DFT results

Ag4SiO4 (silver orthosilicate) (space group P4_2/n)
functional: Boltzmann equation in the hybrid HSE06
ratio of coherences' conductivity κ_C to total lattice thermal conductivity at 300 K (Boltzmann equation, HSE06): 19.11 %
κ_L,max/κ_L,min at 300 K (HSE06, BTE): 1.28
lattice thermal conductivity along the least conductive direction at 300 K (BTE, HSE06): 1.07 W/m-K
HSE06-BTE average phonon linewidth normalized by frequency at 300 K: 4.26 %
orientation-averaged phonon thermal conductivity at 300 K calculated with the HSE06 hybrid functional: 1.27 W/m-K

intermetallic Ta2CuGa3 (space group P6_3/mmc), (10-10) surface plane
functional: r2SCAN
work function φ: 4.53 eV

La3SnSi (lanthanum tin silicide) (space group Cmmm)
functional: r²SCAN+rVV10
heat of formation: -0.77 eV per atom

Na2AuSb (sodium gold antimonide) (space group Cmcm), temperature: 600, bands: hse06, doping: 19
functional: Boltzmann transport in two models of scattering (r²SCAN's bands fitted to HSE06's, with spin-orbit coupling)
two-signed thermoelectric power at T = 600 K: 0.0 μV K⁻¹

KDySe4 (potassium dysprosium selenide) (space group P4/nbm)
functional: r²SCAN+rVV10
bulk modulus B: 41 GPa

Ca3MoO6 (calcium molybdenum oxide) (space group R-3)
functional: HSE06
theoretical minimum direct band gap: 4.02 eV
theoretical E_g^SOC: 4.01 eV

Pb2TeBr2 (space group P-3m1)
functional: HSEsol
remark: without LO-TO splitting
highest Γ-point phonon frequency: 131 cm⁻¹

intermetallic YHg3 (space group P6_3/mmc)
functional: Eliashberg theory (on r²SCAN's linear response, with PBEsol's spin-orbit correction)
electronic heat capacity coefficient calculated with r2SCAN, after any correction for spin-orbit interaction: 8.05 mJ/(mol K²)
T_c (anisotropic Eliashberg, r2SCAN, any SOC correction included): 2.0 K
λ_e-ph: 0.73
T_c from the isotropic Eliashberg equations using r2SCAN with any SOC correction applied: 2.0 K
defect-free London length λ_L calculated with r2SCAN, including the spin-orbit correction if any: 53 nm
clean-limit coherence length (r2SCAN, with any SOC correction): 255 nm